First-principles data

Ba3SrN4Br2 (P1), on the lattice of Ba3SrN4I2 / r2SCAN / D(E) averaged from about 0.2 eV below to about 0.2 eV above E_F: 0.484 states/eV per atom
Sc2CH2 (P-3m1), +1% biaxial strain in the (0001) plane, other dimensions held / WC / D(E) averaged from about 0.2 eV below to about 0.2 eV above E_F: 0.146 states/eV per atom / E_strained − E_unstrained: 1.620 meV atom⁻¹ / average in-plane stress (tensile positive): 3.182 GPa
tetragonal AuAg₂Zn (#123), on the lattice of AuCu2Zn / PBEsol / D(E) averaged from about 0.2 eV below to about 0.2 eV above E_F: 0.263 states/eV per atom / Fermi velocity averaged over the Fermi surface: 10.22 10⁵ m/s / Drude ħω_p (rms average over x, y and z): 8.533 eV / unscreened plasma energy in the basal plane: 8.800 eV / c-axis Drude plasma frequency: 7.974 eV / orientationally averaged ρλ figure of merit: 8.203 10⁻¹⁶ Ω m²
tetragonal CaTi₂Cu₃ (#123), on the lattice of CaTi2Ir3 / r2SCAN / D(E) averaged from about 0.2 eV below to about 0.2 eV above E_F: 0.700 states/eV per atom / spin polarisation in the vicinity of the Fermi level: -0.90 % / largest atomic spin magnetic moment: 0.607 μ_B
orthorhombic TaWGe₂Si₂ (#65) / LAK / D(E) averaged from about 0.2 eV below to about 0.2 eV above E_F: 0.227 states/eV per atom
orthorhombic TaNbCo (#69) / HSE06 / D(E) averaged from about 0.2 eV below to about 0.2 eV above E_F: 0.605 states/eV per atom
rhombohedral Zr₆Nb (#148) / HSEsol / D(E) averaged from about 0.2 eV below to about 0.2 eV above E_F: 1.054 states/eV per atom
hcp indium metal / vdW-DF3-opt2 / D(E) averaged from about 0.2 eV below to about 0.2 eV above E_F: 0.476 states/eV per atom / Fermi velocity averaged over the Fermi surface: 12.48 10⁵ m/s
Ti4RuCu (P4/mmm) / r2SCAN+SOC / D(E) averaged from about 0.2 eV below to about 0.2 eV above E_F: 0.726 states/eV per atom
cubic Ni₃PdIn₄ (#229) / HSE12 (remark: doubtful) / D(E) averaged from about 0.2 eV below to about 0.2 eV above E_F: 0.310 states/eV per atom
orthorhombic Mo₂RhCu (#47), on the lattice of Mo2RhPt / vdW-DF-C09 / D(E) averaged from about 0.2 eV below to about 0.2 eV above E_F: 0.720 states/eV per atom / Fermi velocity averaged over the Fermi surface: 4.243 10⁵ m/s
NiSn4 (I4/mmm), +2.4% biaxial strain in the (001) plane / MN15-L / D(E) averaged from about 0.2 eV below to about 0.2 eV above E_F: 0.512 states/eV per atom
monoclinic ZrSeTe (#12), +0.8% uniaxial strain along [100] / rVV10 / D(E) averaged from about 0.2 eV below to about 0.2 eV above E_F: 0.167 states/eV per atom / E_strained − E_unstrained: 0.195 meV atom⁻¹ / stress along the uniaxial loading direction (positive for tension): 0.259 GPa
rhombohedral BaNi₃ (#166) / PBEsol / D(E) averaged from about 0.2 eV below to about 0.2 eV above E_F: 0.925 states/eV per atom / Fermi velocity averaged over the Fermi surface: 2.738 10⁵ m/s
tetragonal Au₅AgGa (#123) / HISS+SOC (remark: doubtful) / D(E) averaged from about 0.2 eV below to about 0.2 eV above E_F: 0.244 states/eV per atom
ScZr4TaSi4 (P4/m) / r2SCAN / D(E) averaged from about 0.2 eV below to about 0.2 eV above E_F: 0.741 states/eV per atom
tetragonal TaNbRu₄Cu₂ (#139) / r2SCAN / D(E) averaged from about 0.2 eV below to about 0.2 eV above E_F: 0.921 states/eV per atom
trigonal Sn₂S₃Se (#156) / r2SCAN+D3(BJ) (remark: doubtful: it relaxed to a cell whose proportions differ from the given one's by over 8%) / D(E) averaged from about 0.2 eV below to about 0.2 eV above E_F: 0.092 states/eV per atom
orthorhombic MnFeB₂ (#38), +4.5% biaxial strain in the (001) plane / HISS / D(E) averaged from about 0.2 eV below to about 0.2 eV above E_F: 0.242 states/eV per atom / spin polarisation in the vicinity of the Fermi level: 3.96 % / largest atomic spin magnetic moment: 3.611 μ_B
tetragonal TaNb₃ (#129) / r2SCAN+rVV10+SOC / D(E) averaged from about 0.2 eV below to about 0.2 eV above E_F: 1.384 states/eV per atom
tetragonal MgY₂Rh (#123) / optB88-vdW / D(E) averaged from about 0.2 eV below to about 0.2 eV above E_F: 0.837 states/eV per atom
tetragonal V₂Ru₃In (#123) / HSE06 / D(E) averaged from about 0.2 eV below to about 0.2 eV above E_F: 0.620 states/eV per atom / Hill-averaged shear modulus G_H: 95.16 GPa / VRH Young's modulus: 248.2 GPa / C11: 363.9 GPa / C12: 170.9 GPa / C13: 147.6 GPa
tetragonal Zn₄Cu₂Ga (#139), on the lattice of Au4Cu2Ga / r2SCAN / D(E) averaged from about 0.2 eV below to about 0.2 eV above E_F: 0.284 states/eV per atom
tetragonal Ta₂Nb₂Ru (#139) / BLYP / D(E) averaged from about 0.2 eV below to about 0.2 eV above E_F: 0.694 states/eV per atom